Q: What does PBEsol give for tantalum diphosphide (TaP2) (C2/m, monoclinic)?
A: The volume is 15.6 Å³ per atom.

Q: What does PET-OMAD-S (machine-learned potential) give for tungsten trisulfide (WS3) (P4/nmm, tetragonal) (remark: doubtful: it relaxed to a cell whose proportions differ from the given one's by over 8%)?
A: The volume is 28.4 Å³ per atom.

Task: estimate the PET-OMat-S (machine-learned potential) result for NaYNi4Si2 (P-6m2, hexagonal).
Answer: volume 16.6 Å³ per atom

Q: What does rSCAN give for AuCuSnBi (P3m1)?
A: The volume is 22.3 Å³ per atom.

Task: estimate the AM05 result for Ni3CuAl2 (P-6m2, hexagonal).
Answer: volume 11.5 Å³ per atom

Task: estimate the LDA+SOC result for ordered AlP0.5As0.25Sb0.25 (Pmm2, orthorhombic) (at 8 GPa).
Answer: volume 20.7 Å³ per atom

Task: estimate the PET-OMat-S (machine-learned potential) result for CrW2CN2 (Amm2, orthorhombic).
Answer: volume 9.7 Å³ per atom

Q: What does PBE+D3 give for Janus SnSSe (+1.6% equibiaxial strain in (0001))?
A: The volume is 24.9 Å³ per atom.

Task: estimate the MACE-MPA-0 (machine-learned potential) result for Ti3W9Al4 (C2, monoclinic) (+0.8% equibiaxial strain in (001)).
Answer: volume 15.8 Å³ per atom

Q: What does PET-OMat-S (machine-learned potential) give for Ge3Si3N8 (Pm)?
A: The volume is 11.6 Å³ per atom.

Q: What does LDA give for Co3Al (Pmmn, orthorhombic)?
A: The volume is 10.6 Å³ per atom.

Q: What does MACE-MPA-0 (machine-learned potential) give for K2TaAsO6 (Fm-3m, cubic)?
A: The volume is 11.9 Å³ per atom.